DFT results

Formula	Symmetry	Case	Method	Calculated energy gap [eV]
Cs2PbBrI3	Immm	-	optB88-vdW	1.99
SnGe2N4	Imma	+1.5% biaxial strain in the (010) plane	HSE06	1.93
α′-Ag3In	Pm-3m	+1.12% shear strain between [001] and [110]	HISS	0.00
Ag2CdSnSe2Te2	Fmm2	-	HSE06	0.44
NbTiC	Pmmn	-	HSE06	0.00
Al3As2Sb	I-4m2	+2.25% biaxial strain in the (110) plane	MS2	1.28
WTiSi3C5	P3m1	-	r2SCAN+D3(BJ)-ATM+SOC	0.00
Cs2PdTe2	Immm	-	HSE06	1.31